Computed values

Crystal & Space group & System & Theory & Remark & Total spin moment per cell [μ_B] & Maximum local spin moment [μ_B] \\
\hline
orthorhombic AgCo$_2$GaF$_8$ & Cmmm & cadmium dopant on a silver site (CdAg), 1 in 4 & r2SCAN & not the ground state & 23 & 2.599 \\
chalcopyrite magnesium germanium diphosphide & - & tin dopant on a phosphorus site (SnP), 1 in 16 & r2SCAN & - & 1 & 0.230 \\
monoclinic Zn$_5$S$_2$Se$_3$ & Cm & gallium dopant on a zinc site (GaZn) (site 3 of 3), 1 in 15 & r2SCAN & doubtful: the moment doesn't fit the electron count, so bands are partly filled on this k-mesh & 0.889 & 0.227 \\
Ba4BO7 & P1 & far pair & r2SCAN+D4 & - & 2 & 0.084 \\
rhombohedral TiVO$_3$ & R-3 & fluorine dopant on an oxygen site (F$_{\mathrm{O}}$), 1 in 24 & r2SCAN & - & 1 & 2.021 \\
triclinic CuPbAsO$_4$ & P-1 & neutral copper on the lead site (CuPb), 28-atom cell & r2SCAN+rVV10 & - & 1 & 0.503 \\
monoclinic Ba$_2$MnO$_3$ & C2/c & rubidium dopant on a barium site (RbBa) (site 2 of 2), 1 in 8 & r2SCAN+rVV10 & not the ground state & 19 & 3.924 \\
RbSO2H & C2/m, No. 12 & F_{O} (site 2 of 3), 1 of 16 replaced & r2SCAN & - & 1 & 0.179 \\